Computed values

At the r2SCAN+D3(BJ) level, NaLi5Se6 in R32 shows a calculated band gap of 0.00 eV.
At the r²SCAN level, CuAg3Hg2Si2S8 in #1 shows a calculated band gap of 0.75 eV.